Computed values

r²SCAN run on trigonal ZrGe2O6 (space group P-31m, #162) finished: avg. on-site spring constant k of Zr = 287 N/m, avg. on-site spring constant k of Ge = 448 N/m, avg. on-site spring constant k of O = 253 N/m
r²SCAN run on rhombohedral GaScZn3O6 (space group R3m, #160), T/K = 300 finished: median free path of the heat carriers = 81 nm, κ-weighted median phonon speed = 2.9 km/s, median lifetime of heat-carrying phonons = 28 ps
r²SCAN run on 18H-carborundum (remark: signs depend on the cell's orientation) finished: SHG tensor component d33 = 9.39 pm/V, SHG tensor component d31 = -5.76 pm/V, SHG tensor component d22 = 0.00 pm/V
r²SCAN+U run on monoclinic VSe2O6 (space group P2_1/c, #14), T/K = 300 finished: κL along a in a single 100 nm grain = 4.4 W/(m K), grain-interior phonon thermal conductivity parallel to b at 100 nm grain size = 2.2 W/(m K), lattice thermal conductivity κL of an individual 100 nm crystallite along the c axis = 3.3 W/(m K)
r²SCAN+rVV10 run on tetragonal AlMnAg2Te4 (space group I-4, #82) finished: highest phonon frequency ω_max = 302 cm^-1, arithmetic mean of the phonon frequencies = 127 cm^-1, Debye temperature θD from the average phonon frequency = 243 K, width of the largest phonon bandgap = 84 cm^-1, ZPE = 23.5 meV atom⁻¹, constant-volume specific heat (Cv, 298 K) = 0.237 J/(g K)
r²SCAN+rVV10 run on zinc-blende indium monophosphide (space group F-43m, #216) finished: highest phonon frequency ω_max = 346 cm^-1, frequency of the highest longitudinal optical (LO) mode at the Γ point = 342 cm^-1, arithmetic mean of the phonon frequencies = 208 cm^-1, Debye temperature θD from the average phonon frequency = 398 K, width of the largest phonon bandgap = 121 cm^-1, ZPE = 38.6 meV atom⁻¹; vs observed: zone-centre LO phonon = 42.7 meV (zinc blende, single crystal, 300 K), Debye temperature = 321 K (zincblende, 0 K)
r²SCAN+rVV10 run on hexagonal GdCsS2 (space group P6_3/mmc, #194) finished: average phonon frequency of the Cs atoms = 67 cm^-1, average phonon frequency of the Gd atoms = 108 cm^-1, average phonon frequency of the S atoms = 212 cm^-1
r²SCAN run on CuPt-ordered GaInP2 finished: In c-axis RMS displacement at 298 K = 0.093 angstrom, root-mean-square displacement of indium perpendicular to the c axis at 298 K = 0.097 angstrom, Ga c-axis RMS displacement at 298 K = 0.089 angstrom, root-mean-square displacement of gallium perpendicular to the c axis at 298 K = 0.091 angstrom, P c-axis RMS displacement at 298 K = 0.085 angstrom, root-mean-square displacement of phosphorus perpendicular to the c axis at 298 K = 0.088 angstrom
r²SCAN run on NaBe2(BO3)F2 (space group C2) (remark: has imaginary modes) finished: electronic part of the relative permittivity (εel) = 2.13, index of refraction (n) = 1.46, birefringence magnitude = 0.088, below-bandgap Fresnel reflectance = 0.035, electronic polarizability = 6.15 Å³ per formula unit, highest polar longitudinal optical phonon frequency = 1426 cm^-1
r²SCAN run on tetragonal TiBa2Si2O8 (space group P4bm, #100) finished: strongest IR peak position = 907 cm^-1, integrated IR intensity (strongest peak) = 2516 km/mol, sum of infrared (IR) band intensities = 10058 km/mol, highest polar longitudinal optical phonon frequency = 1093 cm^-1
r²SCAN+rVV10 and r²SCAN run on zinc-blende magnesium telluride (remark: signs depend on the cell's orientation) finished: piezoelectric stress coefficient e14 = 0.15 C m⁻²
HSE06 with spin–orbit coupling run on orthorhombic diindium trioxide (space group Pnma, #62), CB electrons finished: peak τ-scaled power factor σS²/τ at 300 K = 1.7 ×10¹⁰ W/(m K² s), peak τ-scaled power factor σS²/τ at 600 K = 4.6 ×10¹⁰ W/(m K² s), peak τ-scaled power factor σS²/τ at 900 K = 8.5 ×10¹⁰ W/(m K² s)